Simulation summary

At the ωB97X-D3(BJ) level, gaseous SiMe2(OH)⁻ (singlet, anion of: hydroxodimethylsilicon) shows a Si(center)–C(ligand) distance of 1.941 Å, a d(Si–O) of 1.758 Å, an angle subtended at Si by two C atoms of 96 degrees and a C–Si–O angle of 99 degrees.
At the ωB97X-D3(BJ) level, the product complex of the gas-phase reaction Hf(CH3O)(MeCp)2(CH3) + SiH(NH2)3 → HfH(CH3O)(MeCp)2 + Si(CH3)(NH2)3 (singlet; second reactant: a molecular model of a hydride on nitride; surface modeled: silicon nitride) shows a Si–C distance (bond formed in the reaction) of 1.87 Å and a Mayer bond order of the Si–C bond formed in the reaction of 1.14.